We ran r2SCAN+rVV10 on Sn5Te4 (C2, no. 5) and found that its formation energy is -0.24 eV/atom.
We ran r2SCAN+rVV10 on AuCu4PO4 (P-1, no. 2) and found that its formation energy is -1.02 eV/atom.